InGaZnO4 in the amorphous phase, Zn atom (bonded to 4 O; 3.39 Å from the defect) at interstitial H (charge +1; as a hydroxyl; nearest metals Ga at 2.4 Å, Zn at 2.6 Å, Ga at 2.6 Å, Ga at 3.1 Å and Zn at 3.1 Å) by r2SCAN (remark: not checked against measurements; a learned potential made the glass; without the cell's charged background, about 0.2 eV higher per unit of positive charge; with the core hole its sign may differ) -> Zn 1s BE shift (initial state only) vs. mean Zn BE of the defect-free film 0.17 eV, defect-induced initial-state shift in the Zn 1s binding energy of the same atom -0.02 eV
a-InGaZnO (In:Ga:Zn = 1:3:6), Zn atom (bonded to 4 O; to 6 O without the defect; 3.50 Å from the defect) at an O vacancy (charge +2; the missing O was bonded to 2 In, 1 Ga and 1 Zn; nearest metals In at 2.0 Å, Zn at 2.2 Å, Ga at 2.3 Å, In at 2.7 Å and Zn at 3.3 Å) by r2SCAN (remark: not checked against measurements; a learned potential made the glass; includes a lasting rearrangement of the glass; without the cell's charged background, about 0.2 eV higher per unit of positive charge; with the core hole its sign may differ) -> Zn 1s BE shift (initial state only) vs. mean Zn BE of the defect-free film 0.17 eV, defect-induced initial-state shift in the Zn 1s binding energy of the same atom 0.38 eV
amorphous In-Zn oxide (In:Zn = 1:5), Zn atom (bonded to 5 O; to 4 O without the defect; 3.67 Å from the defect) at an O vacancy (charge +2; the missing O was bonded to 4 Zn; nearest metals Zn at 2.1 Å, Zn at 2.5 Å, Zn at 2.6 Å, Zn at 2.7 Å and Zn at 3.7 Å) by r2SCAN (remark: not checked against measurements; a learned potential made the glass; includes a lasting rearrangement of the glass; without the cell's charged background, about 0.2 eV higher per unit of positive charge; with the core hole its sign may differ) -> Zn 1s BE shift (initial state only) vs. mean Zn BE of the defect-free film 0.06 eV, defect-induced initial-state shift in the Zn 1s binding energy of the same atom -0.21 eV
indium zinc oxide (amorphous, 1 In per 1 Zn), Zn atom (bonded to 4 O; 3.41 Å from the defect) at an O vacancy (charge 0; the missing O was bonded to 1 In and 3 Zn; nearest metals In at 1.7 Å, Zn at 1.7 Å, Zn at 1.7 Å, Zn at 2.6 Å and Zn at 3.3 Å) by r2SCAN (remark: not checked against measurements; a learned potential made the glass; with the core hole its sign may differ) -> Zn 1s BE shift (initial state only) vs. mean Zn BE of the defect-free film -0.12 eV, defect-induced initial-state shift in the Zn 1s binding energy of the same atom 0.39 eV